| Formula | Space group | Theory | net spin moment [μB per atom] |
|---|---|---|---|
| hexagonal LiGd2ZnIn2 | P-6m2 | r2SCAN+D3(BJ) | 2.57 |